Calculated properties

Within r2SCANh, monoclinic Sr2V3O9 in Cc is found to have a r2SCANh band gap of 2.38 eV and a difference between the direct and fundamental band gaps (r2SCANh) of 0.02 eV.